Computed values

Al3NiPt2Hf3 (space group P-62m, #189) / r2SCAN meta-GGA / density of electronic states g(E) within roughly 0.4 eV on either side of the Fermi level 0.323 states/eV per atom / GH 85.74 GPa / Young's modulus (Voigt–Reuss–Hill average) 220.2 GPa / C11 278.7 GPa / C12 101.9 GPa / C13 135.5 GPa
VAlO4 (space group Cmcm, #63) / r2SCAN meta-GGA / length of lattice vector a 5.498 Å / cell length b 8.069 Å / cell length c 5.824 Å / mass density 3.648 g/cc / average distance from each atom to its closest neighbor 1.739 Å / minimum nearest-neighbour distance 1.655 Å
ordered CdS0.25Se0.5Te0.25 (space group I-42m, #121) / HSE06 hybrid DFT / computed lowest direct bandgap 1.509 eV
SnHfSSe3 (space group P3m1, #156), neutral S-on-Se antisite defect (S_Se) (site 1 of 6), 36-atom cell / B1WC / computed largest Eg near the Fermi energy 1.084 eV / computed energy gap between occupied and unoccupied states 1.084 eV
gamma′-Co3Ta(311), 5.4 Å film / DFT (PBEsol) / work function φ 4.40 eV
Sn2Zn3O7 (space group Cmc2_1, #36), neutral interstitial H atom (H_i), 48-atom cell, from the pure elements / r2SCAN meta-GGA / E_form 0.86 eV
Be2Si2P3As (space group C2), Te substituting for As, 1 in 6 / r2SCAN meta-GGA / length of lattice vector a 11.56 Å / cell length b 5.191 Å / cell length c 5.172 Å / mean dopant–neighbour distance over the 4 closest atoms 2.497 Å / atomic volume change ΔΩ/Ω0 0.918 %
ordered Cd0.2Hg0.8S0.4Se0.6(100) (space group Imm2, #44), 8.5 Å film / r2SCAN meta-GGA / computed bandgap energy 0.96 eV
LaCsTe2 (space group R-3m, #166), neutral Te vacancy defect (Vac_Te), 28-atom cell / M06-SX (remark: doubtful: a hybrid seldom loses a moment, so this one has probably kept a false state from its start) / computed largest Eg near the Fermi energy 2.445 eV / M_tot per cell 0.000 Bohr magnetons / largest local magnetic moment (spin contribution) 0.001 Bohr magnetons
Ag4ScCa2Ge3 (space group P-4m2, #115) / r2SCAN meta-GGA / atomic volume 21.1 Å^3/atom
In7N6As (space group P1, #1), O substituting for N (O_N) (site 3 of 6), 1 in 12 / MACE-MPA-0 (machine-learned potential) / energy of substitution -2.79 eV
NbTa2HfC4 (space group R3m, #160) / PET-OMAD-S (machine-learned potential) / GH 161.7 GPa / Young's modulus (Voigt–Reuss–Hill average) 406.7 GPa / C11 484.2 GPa / C12 157.0 GPa / C13 199.0 GPa / C33 436.7 GPa
Sb2AsS2 (space group C2/m, #12), Mn substituting for Sb (Mn_Sb) (3-fold site), 1 in 12 / r²SCAN+D3(BJ) / energy of substitution 0.01 eV
Zr2Ni2Ag (space group P4/mbm), (100) surface, 10.5 Å film / DFT-LDA / work function φ 3.89 eV
Mg2YAg (space group Cmcm), neutral Ag-on-Mg antisite, 32-atom cell / DFT (PBEsol) / density of electronic states g(E) within roughly 0.4 eV on either side of the Fermi level 0.633 states/eV per atom
RhSbO4(100) (space group I4_1md, #109), 9.8 Å film / r2SCAN meta-GGA / surface energy per unit area 1.39 J/m²